According to rVV10, a sheet of SiC (R3m) (3 layers) has an electron effective mass m* of 0.44 mₑ.
At the r²SCAN+rVV10 level, Si incorporated on the S sublattice (Si_S) in alpha-germanium monosulfide (6.25% Si) shows a lattice parameter along the a axis of 10.50 angstrom, a b of 3.619 angstrom, a lattice parameter c of 4.435 angstrom, a mean dopant–neighbour distance over the 3 closest atoms of 2.518 angstrom and a volumetric strain based on volume per atom of -0.593 %.
At the AM05 level, the (100) surface of LaTi2Rh2 (I4/mmm) (8.5 Å film) shows a WF of 2.98 eV.
At the HSE level, the (11-20) surface plane of CsLuTe2 (cesium lutetium telluride) (P63/mmc) (8.8 Å film) shows an average nearest-neighbour interatomic distance of 3.137 angstrom, a distance between the top and bottom atomic planes of the slab of 7.729 angstrom and a closest atom–atom distance of 2.884 angstrom.
At the GGA-PBEsol level, Pt incorporated on the Cu sublattice (Pt_Cu) in Ag-Cu compound Ag3Cu (P-6m2) (1 in 9) shows an average DOS within approximately ±0.4 eV of the Fermi level of 0.283 states/eV per atom.
According to r²SCAN, a neutral interstitial O atom (O_i) in Ti-Nb-V compound TiNbV (P4/nmm) (24-atom cell, from the pure elements) has an energy of formation of -3.35 eV.
At the GGA-PBEsol level, a neutral Cs interstitial (Cs_i) in CsTe2O6 (Fd-3m) (36-atom cell) shows an average DOS within approximately ±0.4 eV of the Fermi level of 0.098 states/eV per atom.
According to r²SCAN, SnCdHg2Se4 (tin cadmium mercury selenide) (I-42m) has a ΔE_mix vs. I-42m SnHg3Se4 and I-42m SnCd3Se4 of 3.227 meV atom⁻¹.
At the r²SCAN level, a neutral Sc-on-Sn antisite in Mg2ScSn (P4/mmm) (32-atom cell, from the pure elements) shows an energy of formation of 2.64 eV.
At the HSE level, the (1 0 0) surface plane of BaMgY2O5 (barium magnesium yttrium oxide) (Immm) (5.6 Å film) shows an electron affinity of 1.49 eV.
At the HSE level, the (1 0 0) surface plane of Fe-Ni-Ga compound Fe2NiGa (I4/mmm) (3.5 Å film) (remark: doubtful: it includes the strain energy of another functional's geometry) shows a surface energy σ of 1.79 J/m².
At the TASK level, Bi incorporated on the Ge sublattice (Bi_Ge) in GeSe2 (germanium diselenide) (I-42d) (1 in 16) shows a theoretical width of the largest electronic gap close to EF of 1.531 eV and a theoretical HOMO-LUMO energy gap ΔEHL of 0.288 eV. Experiment gives undoped GeSe2 (amorphous) an optical gap of 2.1 eV (298 K).